Calculated properties

gas-phase ion-pair formation e⁻ + ZnCl2(SMe2) → ZnCl(SMe2)⁺ + Cl⁻ + e⁻ / CCSD(T)//ωB97X-D3(BJ) (remark: not checked against measurements) / thermochemical reaction threshold ΔE(0 K): 7.04 eV
electron-attachment-induced cleavage of vapor-phase NbF4(NCO) into neutral NbF3(NCO) and the atomic fluorine anion / CCSD(T)//ωB97X-D3(BJ) (remark: not checked against measurements) / thermochemical reaction threshold ΔE(0 K): 1.88 eV